Computed values

Compound & Symmetry & System & Theory & Calculated electronic gap between occupied and empty levels [eV] \\
\hline
TaNb₇As₃P₅ & C2 & neutral P-site vacancy (site 3 of 3), 32-atom cell & HSE06 hybrid DFT & 0.000 \\